Simulation summary

Q: What does r2SCAN+rVV10 give for K$_{3}$Au$_{3}$As$_{2}$ in No. 166?
A: The rate of energy dissipation of a hot electron by POP scattering is 0.359 eV/ps, the Fröhlich phonon emission time of a hot electron is 22.0 fs, the effective mass m* of hot electrons is 0.281 mₑ, the energy relaxation rate of a hot hole from polar optical phonon (POP) scattering is 0.530 eV/ps, the mean time between polar-phonon emission events for a hot hole is 14.8 fs and the effective mass of hot holes is 0.762 mₑ.

Q: What does r²SCAN give for NaGeAs in No. 186?
A: The rate of energy dissipation of a hot electron by POP scattering is 0.325 eV/ps, the Fröhlich phonon emission time of a hot electron is 37.4 fs, the effective mass m* of hot electrons is 0.276 mₑ, the energy relaxation rate of a hot hole from polar optical phonon (POP) scattering is 0.422 eV/ps, the mean time between polar-phonon emission events for a hot hole is 26.9 fs and the effective mass of hot holes is 0.465 mₑ.

Q: What does r²SCAN give for Zn(OH)2 in P-3m1?
A: The rate of energy dissipation of a hot electron by POP scattering is 16.279 eV/ps, the Fröhlich phonon emission time of a hot electron is 4.0 fs, the effective mass m* of hot electrons is 0.375 mₑ and the dielectric factor 1/ε$_{∞}$ − 1/ε_0 in the Fröhlich cooling rate is 0.1955.

Task: estimate the r2SCAN+rVV10 result for Na$_{2}$CdSe$_{2}$ in No. 36.
Answer: rate of energy dissipation of a hot electron by POP scattering 1.218 eV/ps, Fröhlich phonon emission time of a hot electron 12.4 fs, effective mass m* of hot electrons 0.210 mₑ, energy relaxation rate of a hot hole from polar optical phonon (POP) scattering 3.541 eV/ps, mean time between polar-phonon emission events for a hot hole 4.2 fs and effective mass of hot holes 1.378 mₑ

Task: estimate the r2SCAN+rVV10 result for BaAg$_{2}$Se$_{2}$ in No. 164.
Answer: rate of energy dissipation of a hot electron by POP scattering 0.491 eV/ps, Fröhlich phonon emission time of a hot electron 22.7 fs, effective mass m* of hot electrons 0.180 mₑ, energy relaxation rate of a hot hole from polar optical phonon (POP) scattering 1.103 eV/ps, mean time between polar-phonon emission events for a hot hole 10.1 fs and effective mass of hot holes 0.808 mₑ

Q: What does r2SCAN+rVV10 give for Ba2ZnN2 in I4/mmm?
A: The rate of energy dissipation of a hot electron by POP scattering is 7.308 eV/ps, the Fröhlich phonon emission time of a hot electron is 5.0 fs, the effective mass m* of hot electrons is 0.702 mₑ and the dielectric factor 1/ε$_{∞}$ − 1/ε_0 in the Fröhlich cooling rate is 0.1216.

Task: estimate the r²SCAN result for KCdAs in P4/nmm.
Answer: rate of energy dissipation of a hot electron by POP scattering 0.375 eV/ps, Fröhlich phonon emission time of a hot electron 30.2 fs, effective mass m* of hot electrons 0.134 mₑ and dielectric factor 1/ε$_{∞}$ − 1/ε_0 in the Fröhlich cooling rate 0.0557

Q: What does r2SCAN+rVV10 give for K2NaInSb2 in Cmce?
A: The rate of energy dissipation of a hot electron by POP scattering is 0.443 eV/ps, the Fröhlich phonon emission time of a hot electron is 20.7 fs, the effective mass m* of hot electrons is 0.400 mₑ and the dielectric factor 1/ε$_{∞}$ − 1/ε_0 in the Fröhlich cooling rate is 0.0472.